First-principles data

[TASK] CuPtFe(100) slab (Imm2), 6.7 Å thick: electronic density of states near the Fermi level (within about 0.2 eV) = 0.437 states/eV per atom, spin polarization ratio near the Fermi energy = -46.73 %, max. atomic spin moment m_s = 3.474 μB
[HSE06] scheelite-type SrMoO4 (I41/a), H substituting for O, 2.5% H: theoretical maximum gap around the Fermi energy = 2.946 eV, theoretical occupied-unoccupied gap = 2.243 eV, net μ_spin per cell = 1 μB
[r2SCAN] Pd3InSn2 (Cmcm), (100) surface, 12.2 Å film: surface energy γ = 1.1 J/m²
[HSE06+D3(BJ)] SbTeCl (P3m1): theoretical band-gap energy = 1.5 eV
[vdW-DF] NiPtRhW(100) slab (I-4m2), 7.6 Å thick: electron work function = 4.8 eV
[PBEsol] ErSF (P4/nmm) (remark: not the ground state): electronic density of states near the Fermi level (within about 0.2 eV) = 2.073 states/eV per atom, spin polarization ratio near the Fermi energy = -93.52 %, max. atomic spin moment m_s = 2.734 μB
[PBEsol] Y3Pt (Pnma), (100) surface, 7.0 Å film: surface energy γ = 1.1 J/m²
[PBEsol] Cd7Se5Te2 (R3m), Li substituting for Cd (site 7 of 7), 1 in 21: energy of substitution = -0.3 eV